{"formula": "NbTaZr2S4Se4", "case": "freestanding sheet", "xc": "GFN1-xTB (tight binding)", "N(E) within ~0.2 eV of E_F [states/eV per atom]": 1.028}
{"formula": "TiZrN2", "sg": "P-6m2", "case": "+2% biaxial strain in the (10-10) plane", "xc": "PET-OMat-S (machine-learned potential)", "energy relative to the unstrained structure [meV per atom]": 13.77, "average of the two in-plane principal stresses (tension taken as positive) [GPa]": 9.326}
{"formula": "tetragonal Ti2HfSr3O9", "sg": "P4/mmm, tetragonal", "case": "under 12 GPa pressure", "xc": "DFT-PBE", "a-axis lattice constant [angstrom]": 3.942, "unit-cell parameter c [angstrom]": 11.73, "ρ [g cm⁻³]": 6.205, "mean distance to the closest neighbouring atom [angstrom]": 2.099, "minimum first-shell coordination distance d_min of O [angstrom]": 1.895, "maximum distance from O to its first-shell neighbors [angstrom]": 2.060}
{"formula": "rhombohedral Zn2SeTe", "sg": "R3m, rhombohedral", "xc": "DFT-PBEsol", "lowest q = 0 optical phonon frequency ν_opt (minus sign if imaginary) [cm-1]": 45.92}